crystal, method, result
film of cubic LiF (100) on cubic CeO₂ (111), r²SCAN+rVV10 with HSE06 band edges, ΔEv (LiF relative to CeO₂) -2.47 eV; ΔEc (LiF relative to CeO₂) 5.90 eV
film of cubic ZnAl₂O₄ (110) on tetragonal AlGaAs₂ (112) [zincblende (110)], r²SCAN+rVV10 with HSE06 band edges, ΔEv (ZnAl₂O₄ relative to AlGaAs₂) -3.48 eV; ΔEc (ZnAl₂O₄ relative to AlGaAs₂) 0.813 eV
film of cubic MgSe (100) on cubic NaCl (100), r²SCAN+rVV10 with HSE06 band edges, ΔEv (MgSe relative to NaCl) 3.58 eV; ΔEc (MgSe relative to NaCl) -0.565 eV
F-43m VFeSb(110) on F-43m InSb(110), r²SCAN+rVV10 with HSE06 band edges, ΔEv (VFeSb relative to InSb) -0.383 eV; ΔEc (VFeSb relative to InSb) 0.973 eV
film of tetragonal InGaP₂ (100) [zincblende (110)] on cubic InP (110), r²SCAN+rVV10 with HSE06 band edges, ΔEv (InGaP₂ relative to InP) 0.00125 eV; ΔEc (InGaP₂ relative to InP) 0.400 eV
Pnma GeSe(100) on Pnma GeS(100), r²SCAN+rVV10 with HSE06 band edges, ΔEv (GeSe relative to GeS) 0.266 eV; ΔEc (GeSe relative to GeS) -0.0913 eV
"film of tetragonal MgF₂ (100) on cubic KCl (110), lattice match 3", r²SCAN+rVV10 with HSE06 band edges, ΔEv (MgF₂ relative to KCl) -2.86 eV; ΔEc (MgF₂ relative to KCl) 0.182 eV
film of cubic NaI (100) on cubic NaCl (100), r²SCAN+rVV10 with HSE06 band edges, ΔEv (NaI relative to NaCl) 1.73 eV; ΔEc (NaI relative to NaCl) -0.490 eV